r2SCAN+rVV10 run on BiGa2Te4 (I4/m) finished: quadrupole coupling size (Ga) = 3.15 MHz, highest NQR line (Ga) = 1.58 MHz, field gradient Vzz (Te) = -19.7 ×10²¹ V/m², field gradient's asymmetry (Te) = 0.64
r2SCAN run on Ag3CuS2 (I41/a) finished: quadrupole coupling size (S) = 5.72 MHz, highest NQR line (S) = 3.25 MHz
r2SCAN run on K2MoH7 (C2/c) finished: quadrupole coupling size (Mo) = 7.31 MHz, highest NQR line (Mo) = 2.18 MHz
r2SCAN run on BaIn (Pmma) finished: quadrupole coupling size (In) = 105 MHz, highest NQR line (In) = 16.3 MHz
r2SCAN+rVV10 run on LaPdSb (P63mc) finished: quadrupole coupling size (Pd) = 211 MHz, highest NQR line (Pd) = 63.2 MHz, field gradient Vzz (Sb) = -7.62 ×10²¹ V/m², field gradient's asymmetry (Sb) = 0.00, quadrupole coupling size (Sb) = 100 MHz, highest NQR line (Sb) = 30.0 MHz
r2SCAN+rVV10 run on TlAgZrCl6 (P-31c) finished: quadrupole coupling size (Zr) = 3.43 MHz, highest NQR line (Zr) = 1.03 MHz, field gradient Vzz (Cl) = 5.10 ×10²¹ V/m², field gradient's asymmetry (Cl) = 0.79, quadrupole coupling size (Cl) = 10.1 MHz, highest NQR line (Cl) = 5.53 MHz
r2SCAN run on MgZn4Al (Immm) finished: quadrupole coupling size (Zn) = 14.0 MHz, highest NQR line (Zn) = 4.19 MHz, field gradient Vzz (Al) = -1.09 ×10²¹ V/m², field gradient's asymmetry (Al) = 0.80, quadrupole coupling size (Al) = 3.88 MHz, highest NQR line (Al) = 1.06 MHz
r2SCAN run on Ta4MoC4 (I4/m) finished: quadrupole coupling size (Mo) = 2.00 MHz, highest NQR line (Mo) = 0.600 MHz, field gradient Vzz (C) = -0.39 ×10²¹ V/m², field gradient's asymmetry (C) = 0.38